Simulation summary

r2SCAN run on Cd3BeO4 in P213, cubic, spin polarization neglected finished: E_f = -1.37 eV atom⁻¹
r2SCAN+rVV10 run on Th3Ni3As4 in I-43d, cubic finished: E_f = -1.19 eV atom⁻¹
PBEsol run on LuHfN2 in R-3m, rhombohedral finished: E_f = -1.96 eV atom⁻¹
r2SCAN run on ScNi4Ge2 in P42/mnm finished: E_f = -0.49 eV atom⁻¹